Crystal	Space group	Theory	Result
YPdCu intermetallic	C2/m	r²SCAN	Y-4d N(EF) per eV per Y atom 0.70; Pd-4d N(EF) per eV per Pd atom 0.14; Cu-3d N(EF) per eV per Cu atom 0.066
SrMgIr2Si (strontium magnesium iridium silicide)	P4/nmm	r²SCAN	Sr-4d N(EF) per eV per Sr atom 0.16; Ir-5d N(EF) per eV per Ir atom 0.20; Si-3p N(EF) per eV per Si atom 0.18
Y3Pd7Ga4 intermetallic	C2/m	r²SCAN	Y-4d N(EF) per eV per Y atom 0.55; Pd-4d N(EF) per eV per Pd atom 0.19; Ga-4s N(EF) per eV per Ga atom 0.038; Ga-4p N(EF) per eV per Ga atom 0.48
CuAuSn2Se4	Fmm2	r2SCAN+rVV10	Cu-3d N(EF) per eV per Cu atom 0.79; Au-5d N(EF) per eV per Au atom 0.18; Sn-5s N(EF) per eV per Sn atom 0.13; Sn-5p N(EF) per eV per Sn atom 0.19; Se-4p N(EF) per eV per Se atom 0.48
Zr10VBi5 intermetallic	I422	r²SCAN	Zr-4d N(EF) per eV per Zr atom 0.78; V-3d N(EF) per eV per V atom 0.57; Bi-6s N(EF) per eV per Bi atom 0.008; Bi-6p N(EF) per eV per Bi atom 0.083
La21Fe8Sn7C12 (lanthanum iron tin carbide)	Fm-3m	r²SCAN	La-5d N(EF) per eV per La atom 0.34; La-4f N(EF) per eV per La atom 0.048; Fe-3d N(EF) per eV per Fe atom 0.58; Sn-5s N(EF) per eV per Sn atom 0.005; Sn-5p N(EF) per eV per Sn atom 0.25; C-2p N(EF) per eV per C atom 0.12
Ti5Fe4Ag intermetallic	P4/mmm	r²SCAN	Ti-3d N(EF) per eV per Ti atom 0.49; Fe-3d N(EF) per eV per Fe atom 0.41; Ag-4d N(EF) per eV per Ag atom 0.063
Mg3PdGa3Si2 (magnesium palladium gallium silicide)	P-62m	r²SCAN	Pd-4d N(EF) per eV per Pd atom 0.044; Ga-4s N(EF) per eV per Ga atom 0.037; Ga-4p N(EF) per eV per Ga atom 0.19; Si-3p N(EF) per eV per Si atom 0.30